DFT-r2SCAN run on Ca5B3N6 [#229] finished: permittivity at 633 nm (ε1) = 3.1, permittivity at 633 nm (ε2) = 0.51
r2SCAN+rVV10 run on Pb3Bi2Se6 [R-3m] finished: formation energy = -0.56 eV/atom
DFT-r2SCAN run on La6NiGa2 [#189] finished: shear modulus = 13.8 GPa, Young's modulus = 37.2 GPa, Poisson ratio = 0.35, density = 6.63 g/cm³, hydrostatic bulk modulus = 41.0 GPa, universal anisotropy index = 1.3
DFT-r2SCAN run on SrMgAgSi2 [#119] finished: quadrupole coupling size (Mg) = 4.16 MHz, highest NQR line (Mg) = 1.25 MHz, field gradient Vzz (Ag) = -3.62 ×10²¹ V/m², field gradient's asymmetry (Ag) = 0.00, field gradient Vzz (Si) = -2.21 ×10²¹ V/m², field gradient's asymmetry (Si) = 0.04
r2SCAN+rVV10 run on Sr2PoBr2 [P-3m1] finished: calculated band gap = 3.05 eV
r2SCAN+rVV10 run on AgSbTeSe [#8] finished: volume = 27.3 Å³/atom
DFT-r2SCAN run on V3CrMn4 [#123] finished: absorption of a small sphere in water (400 to 700 nm) = 11 μm²/μm³, absorption of a small sphere in water (700 to 1350 nm) = 5.7 μm²/μm³
r2SCAN+rVV10 run on Cs5P5Se12 [P-4] finished: mean electron effective mass = 0.92 m_e
DFT-r2SCAN run on RhPTe [P21/c] finished: nearest neighbours (Rh–P) = 2.34 Å, nearest neighbours (P–Te) = 2.55 Å
DFT-r2SCAN run on La3Ga3Al2SnO14 [#150] finished: gap slope with pressure = 45.6 meV/GPa, calculated gap slope with log volume = -6.28 eV, calculated least direct gap slope with log volume = -5.50 eV, hydrostatic bulk modulus = 138 GPa
DFT-HSE06 run on Ag6TeS2 [#15] finished: calculated band gap = 0.91 eV
r2SCAN with spin–orbit coupling run on LuYO3 [#62] finished: valence spin splitting = 0.00 meV, valence spin splitting coefficient α = 0.00 eV Å, conduction spin splitting = 0.00 meV, conduction spin splitting coefficient α = 0.00 eV Å